1. low-density a-InGaZnO₄ (ρ = 4.75 g/cm³), O atom (bonded to 2 In and 2 Zn; 2.66 Å from the defect) at an O vacancy (charge +2; the missing O was bonded to 3 In and 1 Ga; nearest metals In at 2.0 Å, Ga at 2.2 Å, In at 2.4 Å, In at 2.8 Å and Zn at 3.5 Å): DFT (r2SCAN) (remark: such values missed their lab check; a learned potential made the glass) quadrupole coupling C_Q of ¹⁷O -3.98 MHz, field-gradient asymmetry η 0.70